| Formula | Case | Functional | Remark | Result |
|---|---|---|---|---|
| amorphous Al2O3 surface with an OH density of 7.2 nm⁻² | reaction C10H23OSi* + H2 → C10H24OSi + H* at a full inhibitor layer of (dimethylamino)dimethyl(octyl)silane (bound by SiMe2(nOct)(NMe2) + H* → SiC10H23* + C2H7N; 2.7 per nm²), simulation cell cross-section 1.11 nm² | HSE06-D3(BJ)//r²SCAN+rVV10 | r2SCAN+rVV10 missed its lab check on layers' densities and losses; one patch of a glass that a learned potential made; the slab has a lower form | energy change of reaction from isolated reactants to adsorbed products 1.49 eV; ΔE, separated reactants → separated products 2.54 eV; byproduct desorption energy, E_des 1.06 eV |
| Ru (0001), bare | reaction [C8H18O3P]H* + HfCp(NMe2)3 → [C8H18O3P]Hf(C5H5)(NMe2)2* + HNMe2 (HfCp(NMe2)3 = (cyclopentadienyl)tris(dimethylamido)hafnium) at a full inhibitor layer of octylphosphonic acid (bound by OctPO3H2 → PC8H18O3* + ½ H2; 5.7 per nm²), surface cell area 1.57 nm², p = 10 Pa | transition-state theory on r²SCAN+rVV10 | not checked against measurements; a lower path may exist; a structure isn't fully relaxed; an inhibitor lifts off the surface, over an unknown barrier; from a constrained structure, not a true saddle; the final products' energy is unknown; with estimated vibrations | log10 of the net rate per site in s⁻¹ at 150 °C, ignoring competing reactions -128.2; log10 of the net rate per site in s⁻¹ at 250 °C, ignoring competing reactions -105.1; log10 of the net rate per site in s⁻¹ at 350 °C, ignoring competing reactions -89.3 |
| amorphous MoO3 with 4.1 OH per nm² (a model of molybdenum's native oxide) | reaction O-H* + Ru(PhEt)(Et-chd) → O-Ru(PhEt)(Et-chd·H)* (Ru(PhEt)(Et-chd) = (1-ethyl-1,4-cyclohexadiene)(ethylbenzene)ruthenium), 1.46 nm² cell | rev-vdW-DF2//r²SCAN+rVV10 | r2SCAN+rVV10 missed its lab check on barriers; a lower path may exist; from a constrained structure, not a true saddle; one patch of a glass that a learned potential made | energy barrier with respect to the adsorbed state 1.74 eV; transition-state energy referenced to the reactants at infinite separation -0.11 eV |
| amorphous HfO2 surface with an OH density of 6.7 nm⁻² | reaction [C4H9S]* + LaCp3 → C5H5* + [C4H9S]La(C5H5)2* (LaCp3 = tris(cyclopentadienyl)lanthanum) at a full inhibitor layer of butanethiol (bound by BuSH + OH* → C4H9S* + H2O; 3.3 per nm²), simulation cell cross-section 1.19 nm² | rev-vdW-DF2//r²SCAN+rVV10 | not checked against measurements; one patch of a glass that a learned potential made | ΔE, separated reactants → separated products 1.74 eV |
| (2×1)-reconstructed Si0.5Ge0.5(100) with each dimer atom capped by one H | bis(cyclopentadienyl)ruthenium adsorbed, simulation cell cross-section 1.22 nm² | transition-state theory on rev-vdW-DF2//r²SCAN+rVV10 | not checked against measurements; one random arrangement of the alloy | Arrhenius desorption activation energy of the intact molecule at 250 °C 0.42 eV; base-10 logarithm of the rate constant for desorption of the intact molecule in s⁻¹ at 150 °C 11.2; base-10 logarithm of the rate constant for desorption of the intact molecule in s⁻¹ at 250 °C 12.2; base-10 logarithm of the rate constant for desorption of the intact molecule in s⁻¹ at 350 °C 12.8 |
| Mo(110), with half a layer of O in threefold hollows (2×1) | reaction MoCl5 → MoCl4* + Cl* at a full inhibitor layer of butanethiol (bound by BuSH → C4H9S* + ½ H2; 5.0 per nm²), less one molecule per cell,, 1.82 nm² cell | rev-vdW-DF2//r²SCAN+rVV10 | not checked against measurements; a product has no bond to the surface, and might desorb; the reference layer relaxed to a lower form | energy change of reaction from isolated reactants to adsorbed products -1.26 eV |
| 0.50 ML O/W(110) in the (2×1) phase (3-fold hollow sites) | tricarbonyl(trimethylenemethane)ruthenium adsorbed, simulation cell cross-section 1.13 nm² | transition-state theory on r²SCAN+rVV10 | not checked against measurements; a bond of the adsorbed molecule is much longer than in the gas; a lower, reacted state exists | Arrhenius desorption activation energy of the intact molecule at 250 °C 1.13 eV; log10 of the prefactor of molecular desorption in s⁻¹ at 250 °C 19.5; base-10 logarithm of the rate constant for desorption of the intact molecule in s⁻¹ at 150 °C 6.1; base-10 logarithm of the rate constant for desorption of the intact molecule in s⁻¹ at 250 °C 8.7; base-10 logarithm of the rate constant for desorption of the intact molecule in s⁻¹ at 350 °C 10.4; base-10 logarithm of the rate constant for desorption of the intact molecule in s⁻¹ at 450 °C 11.6 |
| OH- and NH-terminated β-Si3N4(0001) (6.0 OH/nm², 6.0 NH/nm²) | reaction O-H* + Mo(PhEt)2 → O-Mo(PhEt)(PhEt·H)* (Mo(PhEt)2 = bis(ethylbenzene)molybdenum), surface cell area 1.50 nm², p = 10 Pa | transition-state theory on r²SCAN+rVV10 | this method missed its lab check on sticking probabilities; a lower path may exist; the product can fall back, so it assumes a further step that takes 1 s; the slab has a lower form | log10 of the net rate per site in s⁻¹ at 150 °C, ignoring competing reactions -12.3; log10 of the net rate per site in s⁻¹ at 250 °C, ignoring competing reactions -12.9; log10 of the net rate per site in s⁻¹ at 350 °C, ignoring competing reactions -13.2; log10 of the net rate per site in s⁻¹ at 450 °C, ignoring competing reactions -13.5 |
| bare Cu(100) | reaction MoCl5 → MoCl4* + Cl* at a full inhibitor layer of aniline (bound by aniline → C6H6N* + ½ H2; 3.9 per nm²), 1.01 nm² cell, gas at 10 Pa | transition-state theory on r²SCAN+rVV10 | not checked against measurements; from a constrained structure, not a true saddle; the adsorbed precursor is ionized, so this holds only at about one per cell; the inhibitors move aside, over an unknown barrier; the product can fall back, so it assumes a further step that takes 1 s; the top may be a constrained point on the way into the layer; with estimated vibrations | log10 of the net rate per site in s⁻¹ at 250 °C, ignoring competing reactions 0.5; log10 of the net rate per site in s⁻¹ at 400 °C, ignoring competing reactions 0.1; log10 of the net rate per site in s⁻¹ at 550 °C, ignoring competing reactions -2.0 |
| NH2/H-terminated Si(100)-(2×1) (one of each per dimer, all NH2 on the same side of the dimer row) | reaction N-H* + Hf(NMe2)4 → N-Hf(NMe2)3* + HNMe2 (Hf(NMe2)4 = tetrakis(dimethylamido)hafnium) at a full inhibitor layer of butanethiol (bound by BuSH + NH2* → C4H9S* + NH3; 3.4 per nm²), less one molecule per cell,, simulation cell cross-section 1.18 nm² | r²SCAN+rVV10 | not checked against measurements | energy change of reaction from isolated reactants to adsorbed products -0.42 eV |
| w-CoO(0001) with a bridging OH density of 5.7 × 10¹⁴ cm⁻² (Co native oxide model) | reaction C2H5O* + H2O → EtOH + OH* at a full inhibitor layer of ethanol (bound by EtOH + OH* → C2H5O* + H2O; 5.7 per nm²), surface cell area 1.40 nm², p = 10 Pa | transition-state theory on rev-vdW-DF2//r²SCAN+rVV10 | r2SCAN+rVV10 missed its lab check on layers' densities and losses; includes a rearrangement of the surface; the loss may only thin the layer; the reference surface relaxed to a lower form; this method nearly closes the oxide's gap | log10 of the net rate per site in s⁻¹ at 150 °C, ignoring competing reactions 1.7; log10 of the net rate per site in s⁻¹ at 250 °C, ignoring competing reactions 1.4; log10 of the net rate per site in s⁻¹ at 350 °C, ignoring competing reactions 1.3; log10 of the net rate per site in s⁻¹ at 450 °C, ignoring competing reactions 1.2 |
| Cu2O(100) with 5.6 bridging OH per nm² (a model of copper's native oxide) | reaction butanal → butanal* (bound by its C and its O, with one of the surface's OH pulled off it and onto the C), 1.43 nm² cell | rev-vdW-DF2//r²SCAN+rVV10 | r2SCAN+rVV10 missed its lab check on barriers | energy barrier with respect to the adsorbed state 0.85 eV; transition-state energy referenced to the reactants at infinite separation 0.22 eV |
| amorphous SiO2 surface with an OH density of 4.1 nm⁻² | reaction O-H* + Cu(dmap)2 → O-Cu(dmap)* + Hdmap (Cu(dmap)2 = bis(1-dimethylamino-2-propoxo)copper) at a full inhibitor layer of (dimethylamino)trimethylsilane (bound by SiMe3(NMe2) + H* → SiC3H9* + C2H7N; 2.8 per nm²), less one molecule per cell,, surface cell area 1.45 nm², p = 10 Pa | transition-state theory on optB88-vdW//r²SCAN+rVV10 | not checked against measurements; an unconfirmed saddle; one patch of a glass that a learned potential made; the slab has a lower form; with estimated vibrations | log10 of the net rate per site in s⁻¹ at 150 °C, ignoring competing reactions 0.3; log10 of the net rate per site in s⁻¹ at 250 °C, ignoring competing reactions 0.6; log10 of the net rate per site in s⁻¹ at 350 °C, ignoring competing reactions 0.0 |
| bare TiN(100) | bis(cyclopentadienyl)nickel adsorbed on a full inhibitor layer of butanethiol (bound by BuSH → C4H9S* + ½ H2; 5.6 per nm²), 1.78 nm² cell, gas at 10 Pa | transition-state theory on r²SCAN+rVV10 | not checked against measurements; the reference layer relaxed to a lower form; with estimated vibrations | log10 of the equilibrium fractional coverage by the intact molecule at 250 °C, ignoring reactions -9.7 |
| bare cubic TaN(100), distorted | MoO2Cl2 adsorbed on a full inhibitor layer of aniline (bound by aniline → C6H6N* + ½ H2; 3.9 per nm²), less one molecule per cell,, 1.54 nm² cell, gas at 10 Pa | transition-state theory on r²SCAN+rVV10 | not checked against measurements; its electronic state is in doubt; the ideal slab's distortion is peculiar to this cell; with estimated vibrations | log10 of the equilibrium fractional coverage by the intact molecule at 400 °C, ignoring reactions 0.0 |
| hydroxylated m-ZrO2(-111) with 4.5 bridging OH/nm² | reaction C2H5O* + H2O → EtOH + OH* at a full inhibitor layer of ethanol (bound by EtOH + OH* → C2H5O* + H2O; 4.5 per nm²), simulation cell cross-section 1.33 nm² | ωB97M-V//r²SCAN+rVV10 | r2SCAN+rVV10 missed its lab check on layers' densities and losses; other bonds change too | ΔE, separated reactants → separated products 0.37 eV; byproduct desorption energy, E_des 0.65 eV |